Computed values

compound & system & functional & remark & result \\
\hline
isolated Sr⁰–Tl⁰ atom pair & lowest-energy electronic solution found, vs. two non-interacting atoms & scalar-relativistic CCSD(T) & not checked against measurements & interaction energy (1 Å apart) 276.3 eV \\
InP:Sn (F-43m, N_Sn = 7.3×10²⁰ cm⁻³, 3.7% of In sites) & neutral dopants in a periodic supercell, lattice constants fixed at the undoped r2SCAN+rVV10 values, without SOC & TASK on r2SCAN geometries & not checked against measurements; its carriers are neither clearly free nor bound; the conduction band edge is ill-defined & shift on doping of the lowest level into which the conduction band edge splits -0.276 eV; spectral weight of the lowest level into which the conduction band edge splits 58 %; shift on doping of the second-lowest level into which the conduction band edge splits 0.204 eV; spectral weight of the second-lowest level into which the conduction band edge splits 40 % \\
La-doped layered hexagonal Al$_{0.75}$Sc$_{0.25}$N (8.33% of cation sites, layers held flat) & ε$_{xx}$ = ε$_{yy}$ = -2% referred to the wurtzite phase's (0001) plane, one SQS realization, Al$_{32}$Sc$_{12}$La$_{4}$N$_{48}$ & r2SCAN+rVV10 & - & effective coordination number of Al 3.3; mean bond length of Al 1.817 Å; effective coordination number of La 3.8; mean bond length of La 2.250 Å; effective coordination number of Sc 3.8; mean bond length of Sc 2.022 Å \\
one added water molecule (whole or as two hydroxyls) in amorphous In-Ga oxide (In:Ga = 1:5) & at a site beside a void where it rests at charge 0 as two hydroxyls, with O bonded to Ga at 1.88 Å, Ga at 1.90 Å, and O bonded to Ga at 1.96 Å, Ga at 2.10 Å, Fermi level at the conduction band minimum, against water vapour & HISS & a learned potential made the glass; not checked against measurements, and a related check on crystals missed; without dispersion; one site in one model & formation energy (charge 0) -0.99 eV \\